DFT results

compound & system & theory & remark & lost infrared intensity, normalised to one cell and quoted for a single line of matching height [km/mol] \\
\hline
alpha-cristobalite SiO$_2$ (101) surface carrying 4.9 × 10¹⁴ single silanols/cm² & loss peak (mostly the O-H stretch of hydrogen-bonded OH bonded to Si) in the infrared difference spectrum (after less before, reacting groups only, field normal to the surface, 20 cm-1 line width) of the step O-Hf(OMe)3* + H2S → O-Hf(OMe)2(SH)* + MeOH (earlier: Hf(OMe)4 monomer binds at O-H and loses OMe as MeOH), in-plane cell area of 1.6 nm² & r2SCAN+rVV10 & not checked against measurements; the product may have lower forms & 260 \\
Si(100)-(2×1), with one NH2 and one H on each dimer, and every NH2 on the same side of the row & loss peak (mostly the symmetric N-H stretch of NH2 bonded to Si) in the infrared difference spectrum (after less before, reacting groups only, field normal to the surface, 20 cm-1 line width) of the step N-H* + Hf(NEtMe)4 → N-Hf(NEtMe)3* + HNEtMe, 1.2 nm² cell & r2SCAN+rVV10 & not checked against measurements; the product may have lower forms & 6.9 \\